Computed values

compound & symmetry & theory & magnetic moment per atom [μB/atom] \\
\hline
Li$_3$Cu$_3$Ta$_2$Te$_8$ & R3m, No. 160 & DFT (r2SCAN) & 0.00 \\
Li$_3$Cd & Pm-3m, No. 221 & DFT (r2SCAN) & 0.00 \\
TiZn2Al & P4/mmm & DFT (r2SCAN) & 0.00 \\
BaB4O7 & P21212 & DFT (r2SCAN) & 0.00 \\